Within LDA, Hf2GaN in P63/mmc (+1.5% uniaxial strain along [1-100]) (remark: doubtful) is found to have a mean density of states in a window of roughly ±0.2 eV centred on E_F of 0.304 states/eV per atom.
Within PBEsol, Zn5Hg3S8 in P3m1, trigonal (remark: without LO-TO splitting) is found to have a top zone-centre optical mode of 336 cm-1.
Ca4S3Se in Pm-3m, cubic was studied in HSE06, where its calculated minimum direct energy gap equals 3.281 eV.
Within PET-OMAD-S (machine-learned potential), Sn2GePb5 in Cmm2, orthorhombic (biaxial ε_∥ = +3%, (001) plane) is found to have an energy relative to the unstrained structure of 6.380 meV/atom and an average in-plane normal stress (+ tensile, − compressive) of 0.890 GPa.